First-principles data

Task: estimate the r²SCAN result for SrMnO3 in Pm-3m.
Answer: shear modulus 127 GPa and Young's modulus 313 GPa

Q: What does r²SCAN give for a BiPt gate on HfO2 (remark: a learned potential made the glass)?
A: The work function of the parted electrode is 3.92 eV and the unrelaxed work of separation is 0.228 J/m².

Q: What does r²SCAN+rVV10 give for hexagonal NbN(10-10) on a B1 MgO(100) substrate?
A: The shortest distance across is 2.07 Å and the interface dipole is 1.76 eV.

Q: What does r²SCAN+rVV10 give for P3121 Te(10-10) on Pbca ZnAs(001)?
A: The work of separation is 0.497 J/m², the shortest distance across is 2.74 Å and the interface dipole is -0.362 eV.

Q: What does r²SCAN with HSE06 band edges give for CrRu on amorphous Al2O3 (remark: a learned potential made the glass; doubtful)?
A: The hole barrier is 4.14 eV.

Q: What does r²SCAN+rVV10 give for SnGe7Te8 in R3m, rhombohedral?
A: The shear modulus is 27 GPa and the Young's modulus is 64 GPa.

Q: What does r²SCAN give for Cd2SeTe(110) covered by PtGe2?
A: The interface energy is 0.829 J/m².

Task: estimate the r²SCAN+rVV10 result for face-centered cubic Pd(100) on an orthorhombic AlInN2(010) [wurtzite (10-10)] substrate (remark: this method failed a lab check: work of separation).
Answer: work of separation 2.99 J/m²

Q: What does r²SCAN+rVV10 give for Cu(001) on HfO2(101) (tetragonal zirconia structure)?
A: The spacing is 1.71 Å.

Task: estimate the r²SCAN result for TlLu4N3 in P6_3/mmc, hexagonal.
Answer: density 12.10 g/cm³, energy above competing phases -2 meV/atom, cohesive energy 5.86 eV/atom and states at Fermi level 0.19 per eV per atom

Task: estimate the r²SCAN+rVV10 result for the interface between Sn(100) and Ta-terminated ε-TaN-structured TaN(0001).
Answer: work of separation 3.67 J/m², work of adhesion (at most twice the metal's surface energy) 1.19 J/m², contact angle 0 degrees and spacing 2.15 Å

Q: What does r²SCAN+rVV10 with HSE06 band edges give for Fm-3m SrS(100) on Pm-3m BaSnO3(110), fit 3?
A: The valence offset (film less substrate) is 1.97 eV and the conduction offset (film less substrate) is 2.80 eV.

Task: estimate the r²SCAN+rVV10 result for the interface between CuAu(101) and Mo2N(100).
Answer: work of separation 2.81 J/m², work of adhesion (at most twice the metal's surface energy) 2.81 J/m², contact angle 4.29 degrees and spacing 2.32 Å

Q: What does r²SCAN+rVV10 with HSE06 band edges give for trigonal CaZn2As2(0001) contacted by orthorhombic Pd2B(110) (remark: this method failed a lab check: a barrier's change between two metals on one substrate)?
A: The electron barrier is 1.18 eV and the hole barrier is 0.0327 eV.

Q: What does r²SCAN+rVV10 give for hexagonal MoN(10-10) on an orthorhombic Bi2MoO6(110) substrate?
A: The shortest distance across is 2.01 Å and the interface dipole is 0.470 eV.

Task: estimate the r²SCAN+rVV10 result for orthorhombic FeAl3Si2(100) on a monoclinic ZrO2(110) substrate.
Answer: shortest distance across 1.78 Å and interface dipole 1.62 eV

Q: What does r²SCAN with HSE06 band edges give for AlSb(001) covered by Zr5Si3 (remark: this method failed a lab check: a barrier's change between two contacts on one III–V crystal; this method failed a lab check: a barrier's change between two nitrides or other such compounds on Si or Ge)?
A: The electron barrier is 1.10 eV and the hole barrier is 0.473 eV.

Q: What does r²SCAN+rVV10 give for Ga4BiAs3 in P-43m?
A: The shear modulus is 39 GPa and the Young's modulus is 98 GPa.

Q: What does r²SCAN+rVV10 with HSE06 band edges give for the 2D heterostructure PdSe2/SnS2 (remark: this method failed a lab check: barrier for holes)?
A: The hole barrier from the lower sheet into the upper is -1.36 eV.

Task: estimate the r²SCAN+rVV10 result for orthorhombic NiSi(111) on a rhombohedral LaCuO2(01-12) substrate.
Answer: shortest distance across 1.66 Å and interface dipole 2.24 eV

Q: What does r²SCAN+rVV10 give for fcc Cu(110) on a face-centered cubic Pt(100) substrate, lattice match 4?
A: The work of separation is 3.89 J/m², the shortest distance across is 2.38 Å and the contact potential is -1.27 eV.

Task: estimate the r²SCAN with HSE06 band edges result for CdSe(10-10) covered by TaN (remark: this method failed a lab check: a barrier's change between two contacts on one III–V crystal; this method failed a lab check: a barrier's change between two nitrides or other such compounds on Si or Ge).
Answer: electron barrier -0.155 eV and hole barrier 1.57 eV

Task: estimate the r²SCAN+rVV10 with HSE06 band edges result for half-Heusler YPtSb(110) contacted by tetragonal Hf3Ge2(111) (remark: this method failed a lab check: a barrier's change between two metals on one substrate).
Answer: electron barrier 0.684 eV and hole barrier -0.0413 eV

Q: What does r²SCAN+rVV10 with HSE06 band edges give for trigonal Tm2O2S(0001)/orthorhombic MoO3(100) (remark: 4f levels left out)?
A: The valence offset (film less substrate) is 2.74 eV and the conduction offset (film less substrate) is 3.67 eV.